Computed values

ordered MgMnTe0.5Se1.5 (Fmm2) by PBEsol (remark: not the ground state) -> volume 26.8 Å3/atom
AlLa3O (Pm-3m) by LDA -> calculated VBM–CBM gap 0.00 eV
InMgPd6 (Cmmm) by WC -> calculated VBM–CBM gap 0.00 eV
RuMgO4 (P2/c), (001) surface, film thickness 5.0 Å by MACE-MPA-0 (machine-learned potential) -> E_surf 0.72 J/m²
Ni3Si4 (C2/m), (001) surface, film thickness 17.9 Å by r2SCAN -> E_surf 1.64 J/m²
CoCeC2 (Cc), (010) surface, film thickness 5.2 Å by r2SCAN -> conduction band minimum below the vacuum level 3.01 eV
Rh2O3(II)-type aluminum(III) oxide, Te atom occupying an Al lattice site, 1 out of 16 by r2SCAN -> total magnetization of the cell 1 μB, largest atomic spin magnetic moment 0.219 μB
CuTa2O6 (Immm) by LDA+U -> calculated highest occupied to lowest unoccupied eigenvalue gap 0.770 eV
Ti3CrN4 (Pmmm), neutral Ti vacancy (site 1 of 2), 32-atom cell, from the pure elements by PBEsol -> formation energy 3.87 eV
TiNiLa2O6 (P21/c) by PBEsol -> heat of formation -2.92 eV/atom
elemental ruthenium, (10-11) surface, film thickness 8.2 Å by HSE06 (remark: doubtful: it includes the strain energy of another functional's geometry) -> E_surf 3.35 J/m²
ZnHf3O (Cmcm) by PBEsol -> N(E) within ~0.2 eV of EF 0.595 states/eV per atom, G_VRH 84.51 GPa, VRH Young's modulus 215.7 GPa, ν_VRH 0.276, longitudinal sound velocity vl (polycrystalline) 4.601 km s⁻¹, transverse wave speed cT in a polycrystalline solid 2.559 km s⁻¹
Cu2CaO3 (Pmmn), Ga atom occupying a Cu lattice site, 1 out of 16 by SOGGA (remark: doubtful: it includes the strain energy of another functional's geometry) -> substitution energy -2.20 eV
ZnCu2GeTe4 (I-42m), Pb atom occupying a Cu lattice site, 1 out of 8 by HSE06 -> calculated widest band gap in the vicinity of the Fermi level 0.306 eV, calculated highest occupied to lowest unoccupied eigenvalue gap 0.000 eV
Al3PAsSb (P1), Ge atom occupying an Al lattice site (site 6 of 6), 1 out of 24 by r2SCAN+D3(BJ)-ATM -> calculated widest band gap in the vicinity of the Fermi level 0.990 eV, calculated highest occupied to lowest unoccupied eigenvalue gap 0.000 eV
Ga2CuTe4 (P-42m), Bi atom occupying a Te lattice site, 1 out of 16 by PBEsol -> substitution energy 0.67 eV